Computed values

amorphous In-Ga oxide (In:Ga = 3:1), O atom (bonded to 3 In; 3.60 Å from the defect) at interstitial H (charge +1; as a hydroxyl; nearest metals Ga at 2.4 Å, In at 2.6 Å, In at 2.7 Å, In at 2.8 Å and In at 3.1 Å) by DFT (r2SCAN) (remark: such values missed their lab check; a learned potential made the glass; the sign means little, as η is near 1) -> C_Q(¹⁷O) -4.78 MHz, quadrupolar asymmetry parameter η$_Q$ 0.99
a-InGaZnO$_4$ cooled at a rate of 270 × 10¹² K/s, O atom (bonded to 2 Ga and 1 Zn; 3.43 Å from the defect) at an O vacancy with one H 2.3 Å away (charge -1; as H on metal; the missing O was bonded to 2 In and 2 Zn; the metals nearest to the vacant site are Zn at 1.6 Å, In at 1.8 Å, Zn at 1.9 Å, In at 2.3 Å and Ga at 3.4 Å) by LAK on r2SCAN geometries (remark: such values missed their lab check; a learned potential made the glass; it may ionize in a larger cell; metals trap two of the electrons, and in HSE06 such forms are almost never as stable as charge +1) -> C_Q(¹⁷O) 5.43 MHz
hydroxylated wurtzite ZnO(10-10), with 3.0 terminal OH, 3.0 bridging OH and 3.0 H2O per nm², reaction O-H* + AlMe2(OiPr) → O-AlMe(OiPr)* + CH4 (first ligand exchange), 1.34 nm² cell by RPBE//r2SCAN+rVV10 (remark: r2SCAN+rVV10 missed its lab check on barriers) -> activation barrier from the adsorbed state 0.97 eV, transition-state energy relative to the separated reactants 0.41 eV, reverse barrier from the adsorbed products 1.31 eV
β-Si$_3$N$_4$(0001) termination carrying 6.0 OH + 6.0 NH per nm², C atom (bonded to 3 H and In; one of 3 alike) of intact adsorbed InMe3, areal coverage of 0.67 per square nanometer by r2SCAN+rVV10 (remark: the surface is metastable, as it has a lower form) -> interatomic distance between bonded C and H atoms 1.09 Å, interatomic distance between bonded C and In atoms 2.17 Å, z − z(top heavy atom of the adsorbate-free surface) 2.2 Å
amorphous indium-zinc oxide (1:2 In:Zn), Zn atom (bonded to 3 O and 1 H; to 4 O without the defect; 1.83 Å from the defect) at an O vacancy holding one H (charge +1; as H on metal; the missing O was bonded to 4 Zn; nearest metals Zn at 1.9 Å, Zn at 1.9 Å, Zn at 2.4 Å, Zn at 3.1 Å and Zn at 3.2 Å) by DFT (r2SCAN) (remark: such values missed their lab check; a learned potential made the glass) -> C_Q(⁶⁷Zn) -25.1 MHz, quadrupolar asymmetry parameter η$_Q$ 0.46
Hf (space group P6$_3$/mmc, No. 194), point defect $\mathrm{Ge_{Hf}}$ by DFT (r2SCAN) (remark: not checked against measurements) -> E$_{sol}$(Ge) vs. bulk Ge -0.64 eV
amorphous oxide with a metal composition of In:Ga:Zn = 1:3:2, O atom (of those within 4 Å) whose 1s level changes most at an O vacancy (charge +2) by r2SCAN with a full core hole (remark: such values missed their lab check; a learned potential made the glass; some sites include a lasting rearrangement of the glass) -> O K-edge NEXAFS centroid position (528 to 548 eV, broadened by 1 eV, energy axis calibrated on the experimental ZnO peak, mean of the 3 absorbing sites with a first coordination shell of 1 In, 1 Ga and 1 Zn) 538.39 eV, O K-edge NEXAFS centroid position (528 to 548 eV, broadened by 1 eV, energy axis calibrated on the experimental ZnO peak, mean of the 3 absorbing sites with a first coordination shell of 1 In, 1 Ga and 2 Zn) 538.47 eV, O K-edge onset shift relative to the same atom without the defect, averaged over 33 sites -0.13 eV, defect-induced shift of the O K-edge XAS onset for the same atom (lowest of 33 sites) -1.27 eV, defect-induced shift of the O K-edge XAS onset for the same atom (highest of 33 sites) 0.81 eV, site-to-site variation in the shift of the oxygen K-edge onset (1σ, 33 sites) 0.55 eV
TaC (space group Fm$\bar{3}$m, No. 225), vacancy-mediated tin diffusion, on the C sublattice, in a pair with one C vacancy by DFT (r2SCAN) -> Bader charge on Sn in the most stable configuration -0.66 e, magnetic moment of Sn in the lowest-energy state 0 Bohr magnetons, relaxation volume Ω$_{rel}$ of the lowest-energy state 16.4 Å^3, shortest Sn-Ta distance in the lowest-energy state 2.52 Å, shortest Sn-C distance in the lowest-energy state 3.05 Å
IrAl (space group Pm$\bar{3}$m, No. 221), $\mathrm{O_{i}}$-$\mathrm{v_{Al}}$ complex by DFT-PBEsol (remark: not checked against measurements; a lower pair with a displaced host atom isn't counted; may not be converged with the cell's size; only metastable, as the same atoms are lower as a pair) -> relative formation energy of O (most stable site = 0) under extreme Ir-rich conditions, at which a native defect forms at no energy cost 2.43 eV, relative formation energy of O (most stable site = 0) under extreme Al-rich conditions, at which a native defect forms at no energy cost 2.76 eV, formation energy above that of the most favorable O site, for chemical potentials at the middle of their allowed range 2.59 eV
pristine surface of amorphous Al$_2$O$_3$, surface O atom (bonded to 3 Al; 3.2 Å below the adsorbate-free surface's top heavy atom) beside reacted MeOH (split into CH3O (on Al) and H (on O)), areal coverage of 0.90 per square nanometer by r2SCAN on r2SCAN+rVV10 geometries (remark: one small patch, and a learned potential made the glass; other products may be lower) -> O Bader charge (ground state) -1.68 e, net Bader charge of the core-ionized oxygen atom, core-hole charge included -0.97 e
TiB$_2$ (space group P6/mmm, No. 191), AlB$_2$ prototype, [2$\bar{1}$$\bar{1}$0] tensile loading, all other stresses zero by DFT-PBEsol -> true stress σ at a tensile strain of 15% 65.1 GPa, true stress σ at a tensile strain of 17.5% 70.2 GPa
amorphous gallium-zinc oxide (2:1 Ga:Zn), Ga atom (bonded to 4 O; 3.08 Å from the defect) at an O vacancy (charge 0; the missing O was bonded to 2 Ga and 1 Zn; nearest metals Zn at 1.5 Å, Ga at 1.6 Å, Ga at 1.8 Å, Ga at 3.1 Å and Ga at 3.3 Å) by DFT (r2SCAN) (remark: such values missed their lab check; a learned potential made the glass) -> C_Q (e²qQ/h) of ⁷¹Ga -22.5 MHz, quadrupolar asymmetry parameter η$_Q$ 0.53
O at an interstitial site near the interface between (11$\bar{2}$0)-oriented 4H-SiC and its SiO$_2$ overlayer, within amorphous SiO$_2$, 0.8 Å off interface 1, attached to 2 Si in charge state q = 0, to 2 Si in charge state q = -2 by TASK (remark: one site in one model; a metastable level in HSE06; includes a wider rearrangement of the stack; its rebonding leaves an atom further out short of a bond; the defect moves or rebonds away from this site; not converged with the cell's size; its depth differs with its charge; the same calculation in HSE06 missed its lab check) -> -1/-2 trap level above the valence band edge of 4H-SiC 1.92 eV
Zn in the Σ = 5 (310) symmetric tilt boundary of fcc Al, tilt axis [001], substitutional (Al replaced), solute loading 0.99 atoms per nm² by DFT (r2SCAN) -> minimum Zn–Al separation 2.51 Å, extra boundary-normal displacement of the grains compared with the clean boundary (positive = expansion) -0.02 Å
a (001) superlattice of perovskite SrTiO3 and CaTiO3, 3 and 1 cation planes in turn, stress-free, space group Pmc21 by HSE06 on r2SCAN+rVV10 geometries (remark: not checked against measurements) -> calculated bandgap energy 3.54 eV
a-HfO$_2$ on monolayer WSe$_2$, O atom (bonded to 1 H at 0.96 Å and 2 Hf at 2.07 to 2.19 Å; 2.6 Å from the defect's centre; 1.6 Å into the amorphous HfO2 from the interface) at interstitial H (charge -1; 1.2 Å into the amorphous HfO2 from the interface) in a stack by HSE06 on HSE06+D3(BJ) geometries (remark: one small model of the interface) -> O IAO charge (ground state) -0.75 e